Computed values

When Ta6WFe (I4/mmm) is calculated with r²SCAN, the logarithmic volume derivative of the magnetic moment is 3.36 and the bulk modulus B is 210 GPa.

When Sr3Cu2Fe2O5S2 (I4/mmm) is calculated with r2SCAN shifted to the HSE06 gap, the real part of the refractive index at 589 nm with the electric field perpendicular to c is 2.50 and the refractive index n_c at 589 nm is 2.44.

We ran r²SCAN on Zr2PdPt3Si4 (P-4m2) and found that its formation energy per atom is -0.92 eV/atom.

We ran r²SCAN on Y3Ni7Zn2 (R-3m) and found that its resistivity–mean free path product along the worst axis is 29.2 ×10⁻¹⁶ Ω m².

When Sc6Zn5Ge (Cmmm) is calculated with r²SCAN, the bulk modulus is 84 GPa.

When Ti3Rh2Au (P4/mmm) is calculated with r²SCAN, the calculated energy gap is 0.00 eV.

We ran r²SCAN on Nb2Ru2Zn (Cmcm) and found that its ħω_p is 3.50 eV, its root-mean-square Fermi velocity is 3.27 ×10⁵ m/s, its λ × ρ_0 is 14.8 ×10⁻¹⁶ Ω m², its ω_p,min is 2.56 eV, its maximum plasma frequency is 4.47 eV and its best-axis ρλ is 9.00 ×10⁻¹⁶ Ω m².

We ran r²SCAN on Cu6ScO8I (Fm-3m) and found that its calculated energy gap E_g in the insulating spin channel is 0.69 eV.